{"compound": "Mo", "space_group": "Im-3m", "system": "decohesion at a (100) layer of palladium atoms substituting for molybdenum, 2.52 Pd atoms/nm² (1 per 4 primitive surface cells), charge-neutral supercell, cleaved between atomic layers 1.58 Å apart", "method": "r²SCAN+rVV10 on r²SCAN geometries", "remark": "the same calculation in r2SCAN missed its lab check; r2SCAN probably overstates the clean faces' magnetism", "change in the relaxed work of separation per Pd atom (its segregation energy from the crystal to the new surface, negative if it embrittles) [eV]": -2.38, "relative change in the relaxed work of separation (from the pure crystal's) [%]": -12.8}